DFT results

compound; space group; system; theory; remark; result; experiment
CsRbK2CuAs2; R3m, No. 160; -; r²SCAN; -; lowest optical phonon at the zone centre (negative if imaginary) 32.61 cm⁻¹; -
HfPdCuIn; F-43m, No. 216; -; r²SCAN; -; "elastic constant C44 78.32 GPa; Poisson's ratio (Hill average) 0.368; longitudinal speed of sound in a polycrystal 4.284 km/s; transverse speed of sound in a polycrystal 1.958 km/s; elastic Debye temperature 256.5 K"; -
HfZrN2O; I4mm, No. 107; -; r²SCAN; doubtful; electron effective mass 0.36 m_e; -
L12 Fe3Ga; Pm-3m, No. 221; -; HSE03; -; "density of states within about 0.2 eV of the Fermi level 0.611 states/eV per atom; spin polarisation near the Fermi level -57.08 %; largest spin moment on one atom 2.952 μB"; Fe3Ga (Fm-3m): ordered moment = 1.5 μB (for Fe, 298 K, site A)
hR24-tungsten triboride; -; -; DFT-LDA; -; volume 8.9 Å³/atom; -
Au2AgSn; I-4m2, No. 119; -; r²SCAN; -; "resistivity times mean free path, ρλ (in the basal plane) 11.76 10⁻¹⁶ Ω m²; resistivity times mean free path, ρλ (along c) 19.38 10⁻¹⁶ Ω m²"; -
Mg4RhNi; I422, No. 97; -; r2SCAN+rVV10; -; volume 17.4 Å³/atom; -
LuTaS4; C2/c, No. 15; under uniaxial strain of +1% in the [001] direction; HSE; -; "longest distance from Lu to its first shell of neighbours 2.861 Å; mean transverse strain -0.309 %"; -
Hf2NbSn; P4/mmm; -; HSE; -; theoretical band gap 0.00 eV; -
Sr4SnTe5; I4/mmm, No. 139; -; GGA-PBEsol; -; volume 35.2 Å³/atom; -
Sr2YLaIr; P4/mmm, No. 123; -; HSE; without LO-TO splitting; highest zone-center phonon 156 cm-1; -
Mg2In; P-62m, No. 189; -; PET-MAD-S 1.6 (machine-learned potential); doubtful: it relaxed to a cell whose proportions differ from the given one's by over 8%; formation energy -0.14 eV/atom; -
KSr2O6I; R-3, No. 148; (11-20) biaxial strain, ε = +1.5%; optB86b-vdW; doubtful: the cells may differ in a second way, such as a distortion that only some of them made, so their differences needn't come from the stated change; theoretical smallest direct gap 3.173 eV; -
Hf2TaSe4Te2; P3m1; -0.5% uniaxial strain along [1-100]; v2-sregTM; -; density of states within about 0.2 eV of the Fermi level 0.374 states/eV per atom; -
LaSbS2F2; Pmn21, No. 31; (001) biaxial strain, ε = +0.75%; r²SCAN; -; "lattice constant a 3.995 Å; lattice constant b 7.013 Å; lattice constant c 8.569 Å; density 5.017 g/cm³; mean distance to the nearest neighbour 2.434 Å; shortest distance from La to its first shell of neighbours 2.377 Å"; -
LaLu3O6; Pmn21; -1% biaxial strain in the (100) plane; HSE; -; theoretical smallest direct gap 3.976 eV; -